At the DFT-r2SCAN level, single hydrogen atom at an oxygen vacancy site in amorphous In-Ga-Zn oxide, cation ratio In:Ga:Zn = 3:1:1 (charge state +1, H–In bonds 1.80 and 1.97 Å, H–Zn bond 2.13 Å, shortest H–O distance 2.37 Å) (remark: a learned potential made the glass; this method's wavenumbers just missed their lab check) shows an ω_max of H (harmonic) of 1590 1/cm and a QB(H) of -0.43 e.

According to harmonic transition-state theory on r2SCAN+rVV10//rev-vdW-DF2, the reaction MoCp2* → Mo(cyclo[CCHCHCHCH])(Cp)* + H* on Mo(321) (remark: the same calculation in rev-vdW-DF2 missed its lab check on barriers) has a base-10 logarithm of the forward reaction rate constant in s⁻¹ at 200 °C of 9.0, a base-10 logarithm of the forward reaction rate constant in s⁻¹ at 300 °C of 9.9, a base-10 logarithm of the forward reaction rate constant in s⁻¹ at 400 °C of 10.5 and a 300 °C reverse rate constant per site at unit coverages, log10(k/s⁻¹) of 4.1.

At the RPBE//rev-vdW-DF2 level, adsorbed CCHCCHCO on Ni(111) (remark: the same calculation in rev-vdW-DF2 missed its lab check) shows an energy of formation from CH4(g), H2O(g) and H2(g) of 8.47 eV.

According to ωB97M-V//ωB97X-D3(BJ), gaseous AuF3 (name: gold trifluoride) has a F 2p contribution to the hole orbital after ionisation without geometry relaxation of 64 %, an Au 5d contribution to the hole orbital after ionisation without geometry relaxation of 35 % and an rms radius of the hole orbital for vertical ionization of 1.7 angstrom.

At the rev-vdW-DF2 level, the reaction Rh(C2H4)2(acac)* → Rh(CH3C(O)CHC(CH2)O)(C2H4)2* + H* on Rh(111) (acac: acetylacetonate) (remark: it probably has a faster way to split) shows a C-H bond length in the transition state (breaking bond) of 1.40 angstrom, a ν‡ (magnitude of the imaginary frequency, fixed slab) of 688 1/cm, a net Bader charge of the adsorbate at the transition state of -0.31 e and a ZPE difference between transition state and initial state of -0.15 eV.

At the PBE0-D3(BJ)//ωB97X-D3(BJ) level, the gas-phase dissociative electron attachment e⁻ + TiCl2(OH)2 → TiCl2(OH)⁻ + OH (remark: not checked against measurements; a structure keeps a stray imaginary mode) shows a minimum energy thermochemically required for the reaction at 0 K of 2.91 eV.

According to r2SCAN-D4/SMD//B3LYP-D4, wet-chemical oxidation of the Ge–Ge bond in the germanium model GeH2(GeH3)-GeH3 with aqueous HOCl as the oxidant (3 extra explicit waters, c(etchant) = 1 mol/L, oxidation in one step) (remark: this method missed its lab check; B3LYP-D4 and ωB97M-V disagree, so the saddle may be misplaced; ωB97M-V's barriers for Ge and SiGe are far above those from measured etch rates) has a Δ‡G at 25 °C (greatest increase from the reactants or any preceding local minimum) of 90.0 kJ mol⁻¹ and a log10 k (Eyring, per bond, k in s⁻¹, 25 °C, 1 M etchant) of -3.0.

At the DFT-HSE06 level, Ti on Mg's site in MgO (Fm-3m) (in its lowest form at each charge) (remark: not checked against measurements) shows a donor level (1+/0) above Ev of 4.95 eV, a dε(+1/0)/dP, referenced to the VBM of 10 meV/GPa and a pressure coefficient of EC − ε(+1/0) of 54 meV/GPa.